Q: What does TASK give for an O vacancy in the near-interface region of amorphous Al2O3 on a single WSe2 layer (3-coordinated site (all Al) in amorphous Al2O3, 3.8 Å away from interface 2) (remark: one site in one model; shallow levels aren't counted; a lower structure may be missing)?
A: The charge state stable throughout the bandgap of single-layer WSe2 is 2 e.

Task: estimate the TASK result for a single nitrogen vacancy close to the hBN/1L WSe2 heterointerface (1.9 Å into the h-BN from interface 1, at a site bonded to 3 B) (remark: one site in one model; shallow levels aren't counted; includes a wider rearrangement of the stack).
Answer: charge state stable throughout the bandgap of single-layer WSe2 1 e